First-principles data

When the reaction O-H* + MoO2Cl2 → O-MoO2Cl* + HCl at a full inhibitor layer of 1,2,4-triazole (bound by triazole + OH* → C2H2N3* + H2O; 3.4 per nm²), less one molecule per cell, on amorphous SiO₂ with 4.1 OH/nm² (1.45 nm² cell, gas at 10 Pa) is calculated with transition-state theory on r2SCAN+rVV10 (remark: not checked against measurements; one patch of a glass that a learned potential made; the slab has a lower form; with estimated vibrations), the Arrhenius activation energy of the reaction from the adsorbed state at 400 °C is 0.92 eV, the lg(A/s⁻¹) for the forward reaction of the adsorbed reactant, T = 400 °C is 13.2, the common logarithm of the forward reaction rate coefficient (per second, from the adsorbed state) at 400 °C is 6.4 and the log10 of the reaction probability at 400 °C is -3.2.